Computed values

LiLa2TaO6 (P21/c), (011) surface
functional: r²SCAN
ionization energy: 5.42 eV

Cs2Li2SiO4 (P-1), (011) surface
functional: r²SCAN
surface energy: 0.35 J/m²

BaTb$_2$O$_4$ (P2$_1$/m)
functional: HSE
remark: 4f levels left out
theoretical least direct gap: 4.59 eV

In$_2$SiO$_5$ (C2/c)
functional: HSE
theoretical band gap: 3.46 eV

SiO2 (P212121)
functional: DD-r2SCANH
excess of the least direct gap over the band gap by DD-r2SCANH: 0.00 eV

Mg$_8$Zn$_3$GaSe$_{12}$ (P1)
functional: HSEsol
theoretical band gap with spin-orbit coupling: 1.32 eV
density: 3.91 g/cm³
energy above competing phases: 74 meV/atom

LaRhPdP (Cmcm)
functional: GGA-PBEsol
volume: 18.3 Å³ per atom

titanium pyroarsenate (P2$_1$/c)
functional: HSE
magnetic moment: 0.00 μB per atom

BaScS$_2$ (R$\bar{3}$m)
functional: r²SCAN
volume: 23.7 Å³ per atom

TlAg$_{16}$Ga$_7$B$_8$O$_{32}$ (I$\bar{4}$)
functional: r2SCANh
formation energy: -1.43 eV per atom

LiLu$_2$I$_3$ (I4/mmm)
functional: r²SCAN
shear modulus: 15 GPa
Young's modulus: 37 GPa

V$_2$W$_3$O$_{14}$ (R$\bar{3}$m)
functional: r2SCAN+D4
magnetic moment: 0.00 μB per atom